Calculated properties

At the PBEsol level, the band of the umbrella of SiH3 bonded to Si (one mode per cell) at the reacting site after the step Si2H6(g) → Si2H5* + H* (at two neighbouring top atoms (bare Si and bare Si)) on Si(111) surface with all other sites capped by H (1.2 nm² cell) (remark: the product may have lower forms) shows a harmonic wavenumber of 813 cm-1. According to r²SCAN, an O atom (bonded to 2 In and 2 Zn; 2.57 Å from the defect) at interstitial H (charge -1; as H on metal; nearest metals Zn at 1.9 Å, In at 1.9 Å, Zn at 2.2 Å, Zn at 2.5 Å and Zn at 3.2 Å) in amorphous mixed oxide of indium, gallium and zinc in the atomic proportions 1:1:4 (remark: not checked against measurements; a learned potential made the glass; usually not the lowest form at this charge; includes a lasting rearrangement of the glass; without the cell's charged background, about 0.2 eV higher per unit of positive charge; with the core hole its sign may differ) has an initial-state O 1s binding-energy shift (relative to its element's mean in the defect-free film) of -0.25 eV and an initial-state O 1s binding-energy shift (relative to the same atom without the defect) of -0.34 eV. At the r2SCAN ΔSCF on r2SCAN+rVV10 geometries level, an F atom (bonded to 2 Hf of the surface) of reacted F2 (split into 2 × F (on Hf)) on hydroxylated m-HfO2(-111) with 2.3 terminal OH, 2.3 bridging OH and 2.3 H2O per nm² (coverage 0.76 per nm²) (remark: its lab check passed, but had no case like this; other products may be lower) shows a core-level F 1s binding energy (from the vacuum level of the adsorbate-free surface, calibrated to one measured line) of 689.25 eV. At the optB88-vdW//rev-vdW-DF2 level, Hf(NH3)Br2(a) → Hf(NH3)Br(a) + Br(a) on HfN(100)-Hf/N (remark: the same calculation in rev-vdW-DF2 missed its lab check) shows an activation barrier from the adsorbed reactant of 0.67 eV. According to r²SCAN, an O atom (bonded to 2 In and 2 Zn; 3.03 Å from the defect) at interstitial H (charge -1; as a hydroxyl; nearest metals Zn at 2.3 Å, Zn at 2.3 Å, Zn at 2.5 Å, Zn at 2.5 Å and In at 2.6 Å) in a-In-Zn-O (cation ratio In:Zn = 1:5) (remark: not checked against measurements; a learned potential made the glass; it may ionize in a larger cell; metals trap two of the electrons, and in HSE06 such forms are almost never as stable as charge +1; without the cell's charged background, about 0.2 eV higher per unit of positive charge; with the core hole its sign may differ) has an initial-state O 1s binding-energy shift (relative to its element's mean in the defect-free film) of 0.38 eV and an initial-state O 1s binding-energy shift (relative to the same atom without the defect) of 0.13 eV. According to rev-vdW-DF2//r2SCAN+rVV10, the reaction HCl(g) → Cl(surface) + 1/2 H2(g) on W(110), with half a layer of O in threefold hollows (2×1), after adsorbing 10.6 Cl per nm² (1.13 nm² cell) (remark: r2SCAN+rVV10 missed its lab check; a rebuilt layer, which a real surface needn't reach) has a mean reaction energy (from zero up to this coverage) of -0.71 eV. At the r2SCAN ΔSCF level, an O atom (neighbours Zn at 1.90 Å (which has 2 O), Zn at 1.96 Å (4 O), Zn at 2.03 Å (5 O), Zn at 2.08 Å (4 O); 2.83 Å from the defect) at an O vacancy (charge 0; the missing O was bonded to 1 In and 2 Zn; nearest metals Zn at 1.2 Å, In at 1.8 Å, Zn at 2.5 Å, Zn at 3.3 Å and Zn at 3.3 Å) in amorphous In-Ga-Zn oxide (In:Ga:Zn = 2:1:3) (remark: not checked against measurements; a learned potential made the glass) shows a core-level O 1s binding-energy shift (relative to its element's mean in the defect-free film) of 0.18 eV. At the PBEsol level, the band of the antisymmetric Mo-F stretch of F bonded to Mo (mixed with the Mo-O stretch of OH bonded to Mo; the higher in wavenumber of 2 such; one mode per cell) at the reacting site after the step O-MoF5* + H2O → O-MoF4(OH)* + HF (earlier: MoF6 binds at O-H and loses F as HF) on hydroxylated α-Al2O3(0001) surface with 15.3 bridging OH groups per nm² (1.4 nm² cell) (remark: such values missed their lab check in r2SCAN+rVV10; the product may have lower forms; less sure, as it couples to atoms that were held) shows a harmonic wavenumber of 669 cm-1. At the PBEsol level, the band of the Si-N stretch of NH2 bonded to Si (mixed with the motion of the slab's own bonds; the higher in wavenumber of 2 such; 2 modes per cell) at the reacting site after the step Ru(chd)(CO)3 → Ru(chd)(CO)2* + CO (chd = 1,3-cyclohexadiene) on β-Si3N4(0001) with NH2 and NH coverages of 6.0 and 6.0 nm⁻² (1.5 nm² cell) (remark: not checked against measurements; the product may have lower forms) shows an infrared intensity (per cell, field normal to the surface) of 33 km/mol. At the r²SCAN level, a Zn atom (bonded to 5 O; to 4 O without the defect; 3.86 Å from the defect) at an O vacancy holding two H (charge 0; as two H on metals; the missing O was bonded to 2 In and 1 Zn; nearest metals Zn at 1.8 Å, In at 1.9 Å, In at 2.4 Å, In at 3.1 Å and Zn at 3.6 Å) in amorphous In-Zn oxide (In:Zn = 1:2) (remark: not checked against measurements; a learned potential made the glass; with the core hole its sign may differ) shows an initial-state Zn 1s binding-energy shift (relative to its element's mean in the defect-free film) of -0.31 eV and an initial-state Zn 1s binding-energy shift (relative to the same atom without the defect) of -0.41 eV. At the HISS level, interstitial H near the interface of amorphous Al2O3 on bixbyite In2O3(001) (1.2 Å into the amorphous Al2O3 from interface 1, bonded to 1 O at charge +1, bonded to 2 In at charge -1) (remark: one site in one model; a metastable level in HSE06; its depth differs with its charge; the same calculation in HSE06 missed its lab check) shows a transition level above valence band of bixbyite In2O3 (0/-1) of 2.31 eV. At the harmonic transition-state theory on RPBE//rev-vdW-DF2 level, the reaction Al(CH3CH(CH2)CH3)3* → Al(CH3CH(CH2)CH3)2* + CH3CH(CH2)CH3* on Al/Ni-terminated NiAl(110) precovered with 1.2 iPr-dad per nm² (1.64 nm² cell, iPr-dad: 1,4-diisopropyl-1,4-diazabutadiene) (remark: any barrier to entering the layer is left out; may be too fast, as any rise to the separated fragments isn't counted) shows a log10 of the reaction probability per collision from the gas (300 °C, if the layer doesn't block it) of -30.5. At the RPBE on r2SCAN geometries level, Re on Ta's site in amorphous TaC (mean over sites) (remark: not checked against measurements; a learned potential made the glass; the electronic state varies in some hops; sites were chosen for an easy hop of the host's atom) shows a barrier to hop into a neighbouring Ta vacancy of 1.40 eV and an activation energy of the vacancy hop relative to Ta's own (barrier difference less binding) of 0.22 eV. At the HISS level, one F atom replacing one O atom in amorphous In-Ga-Zn oxide (In:Ga:Zn atomic ratio 5:1:3) (at an O site originally bonded to Ga at 1.92 Å, Zn at 2.14 Å, In at 2.26 Å, In at 2.28 Å) (remark: a learned potential made the glass; not checked against measurements; one site in one model; one of its charges may have a lower form) shows a transition level below conduction band (+1/-1) of -0.62 eV. At the optB88-vdW//rev-vdW-DF2 level, atomic N adsorbed on Ir(111) precovered with 5.8 N per nm² (1.03 nm² cell) (remark: the same calculation in rev-vdW-DF2 missed its lab check on clean surfaces) shows a formation energy (against NH3(g) and H2(g)) of 1.42 eV and a change in adsorption energy from the clean surface (positive if weaker) of 0.91 eV. At the r2SCAN+rVV10 level, the etch step *ZrBr2 + HBr(g) → *ZrBr2-Br + H (on 1 O), where Br is shared with Zr (HBr splitting its H-Br bond; once the site has reacted with 2 HBr) on bare m-ZrO2(001) (1.07 nm² cell) (remark: the surface is metastable, as it has a lower form) shows a zero-point correction to the adsorption energy before reaction of 0.03 eV. At the harmonic transition-state theory on rev-vdW-DF2 level, the surface reaction CH3CH2I(a) → C2H5(a) + I(a) on Ru(0001) at a pre-existing C2H5 coverage of 4.9 nm⁻² (1.02 nm² cell) (remark: this method missed its lab check on clean surfaces' barriers; the layer has a lower arrangement that the search missed; the program warned about an electronic state; the search may have missed a lower arrangement of the layer; any barrier to entering the layer is left out) shows a log10 of the reaction probability per collision from the gas (300 °C, if the layer doesn't block it) of -0.3. At the binary-encounter-Bethe (BEB) theory on G0W0 levels//ωB97X-D3(BJ) level, gaseous Mo(dmae) (name: (2-dimethylaminoethoxo)molybdenum) (remark: not checked against measurements) shows a total electron-impact ionization cross section at 8 eV of 0.826 Å², a total electron-impact ionization cross section at 10 eV of 2.09 Å², a total electron-impact ionization cross section at 12 eV of 3.65 Å², a total electron-impact ionization cross section at 15 eV of 6.08 Å², a total electron-impact ionization cross section at 20 eV of 10.7 Å² and a total electron-impact ionization cross section at 30 eV of 17.1 Å². At the PBEsol with a finer k-mesh on r2SCAN+rVV10 geometries level, t-PbZr0.5Ti0.5O3(001) (space group P4mm) between Co-terminated CoAl(001) electrodes in short circuit (16 cation planes thick, ending in (Zr,Ti)O2 below and PbO above, ordered alloy, CsCl-type CoAl strained to fit the film, abrupt single-domain model, at the top electrode) (remark: the same calculation in r2SCAN+rVV10 missed its lab check; sensitive to spin; a band edge is near the Fermi level in r2SCAN+rVV10, so carriers may spill into the film; includes any change in the interface's bonding) shows a change in the electron barrier on polarization switching (pointing away from the electrode minus toward it) of 0.94 eV. At the HSE06 level, vacancy-mediated Ti diffusion on the Zn sublattice in zinc-blende ZnS (space group F-43m) (path: the lowest for long-range travel, charge 0) (remark: not checked against measurements) shows a migration barrier of 1.20 eV. According to ωB97M-V/SMD//B3LYP-D4 with 12 explicit outer waters plus a DLPNO-CCSD(T) correction found without them, the aqueous equilibrium [Zr(C2H3O2)(OH)(H2O)5]²⁺ + H2O ⇌ [Zr(C2H3O2)(OH)2(H2O)5]⁺ + H⁺ (ligand, in any protonation state: acetate) (remark: the same calculation in ωB97M-V/SMD missed its lab check; the method's mean absolute error on like measurements is 1.9 log units) has a pKa at 25 °C of 4.4. According to RPBE on rescaled r2SCAN geometries, a self-supporting film (orientation (001), thickness 1.26 nm) of IrSi (space group Pnma) (16 atomic layers, both faces Si-terminated and cut 0.89 Å above the next Ir layer, 300 K, current along [010]) (remark: not checked against measurements) has a ballistic conductance per width (Fermi level shifted by -0.2 eV) of 9.92 G₀/nm, a ballistic conductance per width (Fermi level shifted by -0.1 eV) of 9.53 G₀/nm, a ballistic conductance per width (Fermi level shifted by +0.1 eV) of 11.9 G₀/nm and a ballistic conductance per width (Fermi level shifted by +0.2 eV) of 11.5 G₀/nm. According to r2SCAN ΔSCF on HSE06 geometries, a C atom (bonded to 3 Si at 1.85 to 1.86 Å and 1 Sb at 2.16 Å; bonded to the added Sb; 1.4 Å into the 4H-SiC from the interface at the Si face (0001) of 4H-SiC) at a Si dangling bond (backed by three C) with Sb in place of the Si (charge 0; 0.3 Å into the 4H-SiC from the interface at the Si face (0001) of 4H-SiC) in a stack of SiO2/4H-SiC structure with polar interfaces (remark: atoms' shifts narrowly missed their lab check; one small model of the interface) has a core-level C 1s binding-energy shift (relative to the mean line inside the 4H-SiC without the defect) of -0.18 eV. At the rev-vdW-DF2 level, I elimination from adsorbed SiI2N(CH3)2 to adsorbed SiIN(CH3)2 on Si-terminated ZrSi2(021) (lattice axes c < a < b) (remark: not checked against measurements) shows a reaction energy (each species adsorbed separately) of -0.84 eV.